DFT results

With r2SCAN+rVV10//rev-vdW-DF2, we obtain for CH<sub>3</sub> on C<sub>6</sub>H<sub>6</sub>-precovered Mo(321) (1.2 C<sub>6</sub>H<sub>6</sub>/nm²) (in-plane cell area 1.67 nm²) (remark: the same calculation in rev-vdW-DF2 missed its lab check on clean surfaces) a binding energy to the surface (negative if bound) of -2.77 eV.

With HSE06//r2SCAN+rVV10, we obtain for the originally bare (0001) face of alpha-Al<sub>2</sub>O<sub>3</sub> with 5.1 oxygen atoms removed per square nanometer and 2 Br put in place of each (surface area of 1.37 nm² per cell) (remark: a rebuilt layer, which a real surface needn't reach) a shift of the vacuum level from the unmodified surface, relative to the potential deep in the slab of 3.84 eV.

Calculations on As at the Ga position in GaInZnO<sub>4</sub> (space group R3m) (ordered approximant, net defect charge +2 e, 1×10²⁶ defects/m³, e-ph scattering omitted) with PBEsol (partly with r2SCAN force constants) + T-matrix and Boltzmann transport (remark: the same calculation in r2SCAN missed its lab check on dopants that give free carriers; the real, disordered material conducts heat much less well) yield an average defect scattering rate of 1.5 THz phonons from mass contrast alone of 0.0034 ns⁻¹.

Calculations on an extra Br atom in amorphous TaN (in one cell, at the most stable site, with nearby atoms Ta 2.67, Ta 2.70, N 2.74, Ta 2.88, Ta 2.88, N 2.94, Ta 3.02 Å away) with r2SCAN (remark: a most stable site has a host atom moved to another place, and a lower one may have been missed; a learned potential made the glass) yield a vibrational frequency ν<sub>min</sub> of Br (lowest of 3 modes, fixed host) of 152 cm-1, a ν<sub>2</sub> of Br (fixed host, ν<sub>1</sub> ≤ ν<sub>2</sub> ≤ ν<sub>3</sub>) of 170 cm-1 and a highest of the three local vibrational mode (LVM) frequencies of Br in the frozen host of 190 cm-1.

Calculations on the gas-phase protonolysis TS for SiF<sub>4</sub> + PH<sub>3</sub> → PH<sub>2</sub>SiF<sub>3</sub> + HF (via the spin-singlet route) with ωB97X-D3(BJ) yield a magnitude of the imaginary wavenumber of 1210 cm-1 and an overall charge on the first reactant's atoms by Hirshfeld (stockholder) partitioning of -0.33 e.

With LC-ωPBE-D3(BJ)/SMD//B3LYP-D4 with no outer waters, we obtain for ligand substitution in aqueous medium ([Mo(OH)<sub>4</sub>(H<sub>2</sub>O)<sub>2</sub>] + C<sub>6</sub>H<sub>6</sub>O<sub>2</sub> ⇄ [Mo(C<sub>6</sub>H<sub>4</sub>O<sub>2</sub>)(OH)<sub>2</sub>(H<sub>2</sub>O)<sub>2</sub>] + 2 H<sub>2</sub>O) (ligand, in any protonation state: catecholate) (remark: not checked against measurements, and ωB97M-V/SMD's mean absolute error on binding constants is 9.3 log units) a log10(K<sub>eq</sub>) at T = 25 °C of 8.6.

With HSE06-D3(BJ) on r2SCAN+rVV10 geometries, we obtain for a bilayer of H-WSeTe (Se-W-Te from the bottom) in AbA AcA stacking (stacking listed bottom to top, anions in uppercase) (remark: not checked against measurements) a potential step ΔV (upper minus lower vacuum) of 1470.7 mV.

Calculations on Y at the Zr position in zircon (ZrSiO<sub>4</sub>) (charge +1, spin 1, about C1 symmetry, nucleus: O with 1 Si at 1.67 Å, 1 Zr at 2.20 Å and 1 Y at 2.61 Å, with the most spin) with HSE06 yield a smallest-magnitude principal value of the ¹⁷O hyperfine tensor of 19.3 MHz, a ¹⁷O principal hyperfine coupling constant (middle by magnitude) of 20.0 MHz, a principal component of A(¹⁷O) with the largest absolute value of -118 MHz and an A<sub>iso</sub>^core(¹⁷O) of 38.6 MHz.

With r2SCAN ΔSCF, we obtain for an O atom (neighbours Ga at 1.85 Å (which has 4 O), Zn at 1.93 Å (4 O), Zn at 2.08 Å (4 O); 2.67 Å from the defect) at interstitial H (charge -1; as H on metal; nearest metals Zn at 1.6 Å, Zn at 1.7 Å, Zn at 2.8 Å, Zn at 3.1 Å and Zn at 3.2 Å) in amorphous Ga-Zn mixed oxide with a molar Ga-to-Zn ratio of 1:5 (remark: not checked against measurements; a learned potential made the glass; usually not the lowest form at this charge; includes a lasting rearrangement of the glass; without the cell's charged background, about 0.2 eV higher per unit of positive charge) a ΔBE(O 1s) relative to the O mean in the defect-free film of -0.27 eV.

Calculations on the first transition state in the aqueous cleavage of the Hf-N bond of Hf(OH)3-NHHf(OH)3 (a cluster model of the oxidised surface of a nitride of Hf) by H2O2 (keeping its O-O bond) (3 further explicit waters, etchant at 1 mol/L, a path on which the metal first binds the new group; at this point: Hf-O forms) with ωB97M-V/SMD//B3LYP-D4 yield a Hf-N WBO (bond to leaving group) of 0.57, an IAO-derived charge of the hafnium center of 1.80 e, a leaving-nitrogen IAO charge of -0.99 e and a Hf-O Wiberg bond order (forming bond) of 0.08.

Calculations on the reaction AlCl3(g) + NH2* → NH(AlCl2)* + HCl(g) (exchange with a surface group; the two bonds swap partners) at a surface Al atom on AlN(10-10) slab, otherwise clean (one N neighbour carrying H, 1.23 nm² slab cell) with r2SCAN+rVV10 yield a ΔZPE of adsorption prior to reaction of 0.10 eV and a zero-point energy correction to the reaction energy (separated reactants to separated products) of -0.08 eV.

Calculations on HCOOH* dissociation to COOH* and H* on the Ru(0001) surface at a Cp precoverage of 1.9 nm⁻² (in-plane cell area 1.59 nm²) with rev-vdW-DF2 (remark: this method missed its lab check on clean surfaces' barriers; the clean surface's cell may differ in width) yield a ΔE<sub>TS</sub> relative to the clean surface (gas-phase reference for both) of 0.04 eV.

Calculations on AlN (P63mc) with Te on 2.78% of the N sites (1.3×10²¹ cm⁻³) (periodic array of neutral dopants, at the undoped r2SCAN lattice, site symmetry m, no spin-orbit coupling) with TASK on r2SCAN geometries (remark: not checked against measurements; the valence band edge is ill-defined) yield a theoretical mean energy of the majority-spin Te p level in the gap relative to the VBM of 0.58 eV, a theoretical E<sub>min</sub> − E<sub>VBM</sub> of the majority-spin Te p in-gap band of 0.34 eV, a theoretical upper band edge of the in-gap Te p level (majority spin) above the VB edge of 1.04 eV, a filling fraction of the majority-spin Te p impurity level within the gap of 100 % and a Te weight of the majority-spin Te p gap level of 41 %.

Calculations on an ordered monolayer of the carboxylic acid C12H24O3 (R-COOH → RCOO* + ½ H2, R = 11-hydroxyundecyl) on (111) face of bare platinum (5 molecules per square nanometre, with 1 in the computational cell) with r2SCAN+rVV10 on rev-vdW-DF2 geometries (remark: not checked against measurements) yield a ΔE<sub>rxn</sub> per molecule (vs uncoated surface + gas, negative if favourable) of -1.34 eV and a work function of the surface without the monolayer of 5.84 eV.

Calculations on an In atom (bonded to 6 O; 3.83 Å from the defect) at an O vacancy holding one H (charge -1; as H on metal; the missing O was bonded to 2 In, 1 Ga and 1 Zn; nearest metals Zn at 2.0 Å, In at 2.2 Å, In at 2.3 Å, Ga at 2.5 Å and Ga at 3.3 Å) in In-Ga-Zn oxide (amorphous, 4:1:1 metal atomic ratio) with r2SCAN (remark: not checked against measurements; a learned potential made the glass; it may ionize in a larger cell; metals trap two of the electrons, and in HSE06 such forms are almost never as stable as charge +1; without the cell's charged background, about 0.2 eV higher per unit of positive charge; with the core hole its sign may differ) yield an In 1s binding energy shift without final-state effects, relative to the In average in the defect-free film of 0.51 eV and an initial-state contribution to the In 1s binding energy shift, referenced to the same atom with no defect present of 0.00 eV.

Calculations on the reaction Zn* + 2 F* + 2 HCl(g) → Zn vacancy + ZnCl2(g) + 2 HF(g) at a top Zn atom (originally bonded to 5 F) on ZnF2(101) (1.32 nm² cell) with HSE06-D3(BJ)//r2SCAN+rVV10 (remark: r2SCAN+rVV10 missed its lab check on which materials etch) yield an overall reaction energy per removed atom of 2.03 eV.

With PBEsol, we obtain for the band of the Si-O stretch of O bonded to C and Si (mixed with the C-C stretch of CH3 bonded to C; one mode per cell) at the reacting site after the step O-H* + SiMe3(OEt) → O-SiMe2(OEt)* + CH4 on amorphous SiO<sub>2</sub> surface carrying 4.1 × 10¹⁴ OH/cm² (in-plane cell area of 1.5 nm²) (remark: one small patch, and a learned potential made the glass; the product may have lower forms) an average length of the stretching bonds of 1.681 Å.

Calculations on Na on Mg's site in MgO (space group Fm-3m) (charge 0, spin 1/2, about Cs symmetry, nucleus: O with 6 Mg at 2.08 to 2.12 Å, 2.92 Å from the atom with the most spin) with HSE06 (remark: HSE06, which gave the structure, may spread the hole too far; its structure isn't quite that of the measured centre) yield a ¹⁷O A<sub>iso</sub> of -1.00 MHz, an axial component of the ¹⁷O hyperfine tensor, (A∥ − A<sub>iso</sub>)/2 of -4.72 MHz, an eQV_zz/h at the ¹⁷O nucleus of -0.55 MHz, an EFG asymmetry parameter η of 0.47, a Voronoi spin population of the atom of 0.026 electrons and a p-orbital spin population in the atom's PAW sphere of 0.024 electrons.

With rev-vdW-DF2, we obtain for the decomposition of CH<sub>3</sub>OH* into CH<sub>3</sub>O* and H* over Ir(211) with MeCp preadsorbed at 1.6 × 10¹⁴ cm⁻² (in-plane cell area 1.82 nm²) (remark: not checked against measurements) a reaction energy relative to isolated adsorbed species, without coadsorbate interactions of -0.75 eV.

With r2SCAN on r2SCAN+rVV10 geometries, we obtain for the adsorbed product of the step Si2H6 → SiH3* + SiH3* on bare TiN(100) (coverage 0.86 per nm²) (remark: the product may have lower forms) a Φ_(surface+adsorbate) of 3.36 eV.

Calculations on the O-containing (011) twin boundary of NiSi (structure type MnP, O in interstitial positions) (1.51 solute atoms/nm²) with r2SCAN (remark: not checked against measurements) yield a segregation energy from the same sort of site in bulk NiSi (negative if bound) at the most stable site of -0.48 eV.

Calculations on a Si dangling bond (backed by three Si) with added SH near the interface of Si2N2O on Si(001) (1.0 Å into the Si from interface 2) with HISS (remark: one site in one model; the site was built around H, so may be tight; a lower structure may be missing; its depth differs with its charge; not checked against measurements) yield a SH binding energy (positive = bound) vs. the free radical, charge state 0 before and after of 1.60 eV, a binding energy relative to the gas-phase SH radical (positive when bound), Fermi energy at the VBM of Si of 1.52 eV, an E<sub>b</sub> (>0 bound, free SH radical reference) at midgap E<sub>F</sub> of Si of 1.60 eV and a SH binding energy vs. the free radical, positive when bound, E<sub>F</sub> at the Si CBM of 1.45 eV.

Calculations on Si–N bond cleavage in water of the SiON model cluster Si(OSiH<sub>3</sub>)<sub>2</sub>(NH<sub>2</sub>)–NHSiH<sub>3</sub> by F⁻ accompanied by NH<sub>4</sub>⁺ (3 additional explicit water molecules, 1 M preassociated etchant, associative pathway) with ωB97M-V/SMD//B3LYP-D4 (remark: this method missed its lab check) yield a Gibbs energy change ΔG for forming the prereaction complex from the separated reactants at 25 °C of 29.2 kJ/mol, a first transition-state free energy referenced to the reactants at infinite separation (silicon–fluorine bond formation, 25 °C) of 38.0 kJ/mol, a Gibbs free energy of the first intermediate (adduct) relative to the separated reactants at 25 °C of 19.8 kJ/mol, a ΔG(separated reactants → TS2) at 25 °C (H transfer) of 24.2 kJ/mol, a G(INT2, adduct) − G(separated reactants) at 25 °C of 3.2 kJ/mol and a relative Gibbs energy of the third transition state (Si-O bond formation, 25 °C, separated reactants = 0) of 36.6 kJ/mol.

Calculations on an O atom (bonded to 3 In and 1 Ga; 3.48 Å from the defect) at an O vacancy (charge 0; the missing O was bonded to 2 In and 1 Zn; nearest metals In at 2.0 Å, Zn at 2.3 Å, In at 2.6 Å, Zn at 2.6 Å and In at 3.0 Å) in In-Ga-Zn oxide (amorphous, 2:1:3 metal atomic ratio) with r2SCAN (remark: not checked against measurements; a learned potential made the glass; it may ionize in a larger cell; with the core hole its sign may differ) yield an O 1s binding energy shift without final-state effects, relative to the O average in the defect-free film of -0.03 eV and an initial-state contribution to the O 1s binding energy shift, referenced to the same atom with no defect present of -0.18 eV.